First-principles data

Compound  System  Functional  Remark  ¹⁷O quadrupole coupling C_Q (eQV_zz/h) [MHz]
amorphous InGaZnO4 (cooled at 3 K/ps)  O atom (bonded to 2 Ga and 2 Zn at 1.89 to 2.30 Å), defect-free, quenched sample 5  r2SCAN with semicore states  such values missed their lab check; a learned potential made the glass  3.42